Calculated properties

crystal, space group, system, method, remark, result
gallium aluminum oxide (GaAlO3), "Cm, monoclinic", +0.8% uniaxial strain along [001], DFT-PBEsol, -, longest Ga bond length in the first coordination shell 2.048 angstrom; average strain perpendicular to the loading direction -0.269 %
GaInPSb, "Pmm2, orthorhombic", -2% biaxial strain in the (001) plane, DFT-PBE, -, longest Ga bond length in the first coordination shell 2.640 angstrom; (001) out-of-plane strain 1.819 %
Ga3In5S3Se5, "Pm, monoclinic", +2% biaxial strain in the (001) plane, r2SCAN+D3(BJ), -, longest Ga bond length in the first coordination shell 2.629 angstrom; (001) out-of-plane strain -1.424 %
gallium aluminum phosphide (Ga5AlP6), "Cm, monoclinic", +3% biaxial strain in the (001) plane, DFT-PBEsol, -, longest Ga bond length in the first coordination shell 2.401 angstrom; (001) out-of-plane strain -2.211 %
In3GaPAs3, Pmm2, +1.5% uniaxial strain along [100], DFT-PBEsol, -, longest Ga bond length in the first coordination shell 2.502 angstrom; average strain perpendicular to the loading direction -0.448 %
copper gallium tungsten oxide (CuGaW2O8), "P2, monoclinic", +0.5% biaxial strain in the (010) plane, DFT-PBE, -, longest Ga bond length in the first coordination shell 2.075 angstrom; (010) out-of-plane strain -0.500 %
ScMoGa2 intermetallic, "Pmm2, orthorhombic", +1% biaxial strain in the (001) plane, DFT-PBEsol, -, longest Ga bond length in the first coordination shell 3.152 angstrom; (001) out-of-plane strain -0.887 %
AlAs2Ga2Sb, "Imm2, orthorhombic", -1.5% uniaxial strain along [100], DFT (r2SCAN), -, longest Ga bond length in the first coordination shell 2.597 angstrom; average strain perpendicular to the loading direction 0.342 %
silver zinc gallium oxide (AgZn2GaO4), "P2/m, monoclinic", +2.4% uniaxial strain along [001], DFT-PBEsol, -, longest Ga bond length in the first coordination shell 2.049 angstrom; average strain perpendicular to the loading direction -1.131 %
GaInSTe, "Fmmm, orthorhombic", at 3 GPa, DFT (r2SCAN), "doubtful: the k-mesh, or the interpolation on it, may be too coarse", longest Ga bond length in the first coordination shell 3.842 angstrom; volumetric change -9.340 %
scandium gallium nitride (Sc4GaN5), "C2/m, monoclinic", +1% biaxial strain in the (100) plane, DFT-PBE, -, longest Ga bond length in the first coordination shell 2.247 angstrom; (100) out-of-plane strain -0.586 %
Ti2GaAl intermetallic, "Cmmm, orthorhombic", +1.5% biaxial strain in the (100) plane, DFT-PBEsol, -, longest Ga bond length in the first coordination shell 2.841 angstrom; (100) out-of-plane strain -1.050 %